Cr3Nb2Si (space group R-3m, #166)
functional: DFT-r2SCAN
density of states within about 0.4 eV of the Fermi level: 0.581 states/eV per atom

RuWB4 (space group P-6m2, #187), substitutional hafnium on the tungsten site, 1/4 substitution
functional: mBEEF
remark: doubtful: it includes the strain energy of another functional's geometry
substitution energy: 0.92 eV

Rb2TeCl6 (space group I4/m, #87), (101) facet, film thickness 17.7 Å
functional: DFT (LDA)
electron affinity: 3.76 eV

PdSe6Cl2 (space group P21/c, #14), substitutional phosphorus on the selenium site (site 1 of 3), 1/24 substitution
functional: DD-r²SCANH
calculated widest gap near the Fermi level: 1.514 eV
calculated gap between filled and empty levels: 1.514 eV
net spin moment of the cell: 1 μB
largest spin moment on one atom: 0.415 μB